Calculations on cubic K2ZrTaO6 (#225) with DFT-PBEsol yield a ΔEf of -2.63 eV per atom.
Calculations on rhombohedral KRb2TlCl6 (#148) with DFT-PBEsol yield a ΔEf of -1.54 eV per atom.
With DFT (LDA), we obtain for orthorhombic TiW2RuN2 (#44) (remark: doubtful: it includes the strain energy of another functional's geometry) a ΔEf of -0.67 eV per atom.
With AM05, we obtain for cubic Nb6PtAl (#200) a ΔEf of -0.31 eV per atom.
With DFT (r2SCAN), we obtain for cubic Zr3Ga (#223) a ΔEf of -0.33 eV per atom.
Calculations on hexagonal YNi3Ag2 (#191) with SevenNet-l3i5 (machine-learned potential) yield a ΔEf of -0.10 eV per atom.
With PBEsol+D3(BJ), we obtain for orthorhombic Ga2Al2P3Sb (#38) (remark: doubtful: it includes the strain energy of another functional's geometry) a ΔEf of -0.27 eV per atom.
Calculations on tetragonal Ba2CuN2 (#139) with DFT (r2SCAN) yield a ΔEf of -0.46 eV per atom.
With DFT-PBEsol, we obtain for monoclinic Mg2Zn3CdSe4Te2 (#8) a ΔEf of -0.66 eV per atom.
With DFT (LDA), we obtain for triclinic As2OSeS (#1) (remark: doubtful: it includes the strain energy of another functional's geometry) a ΔEf of -0.49 eV per atom.
With DFT-PBEsol, we obtain for tetragonal LaCdAsO (#129) a ΔEf of -1.83 eV per atom.
Calculations on hexagonal HfZrCTe (#186) with LDA+SOC (remark: doubtful: it includes the strain energy of another functional's geometry) yield a ΔEf of -0.97 eV per atom.